A magnesium–silicon defect pair (Mg<sub>Si</sub>–Si<sub>N</sub>) in β-N<sub>4</sub>Si<sub>3</sub> (+3 charge state, slightly distorted from Cs to C1 symmetry) was studied in r2SCAN meta-GGA (remark: may depend on the cell's size and k-points), where its interatomic distance d_Si–N from the defect Si, averaged over 3 adjacent N atoms equals 1.708 angstrom and its total spin moment m<sub>spin</sub> equals 0 Bohr magnetons.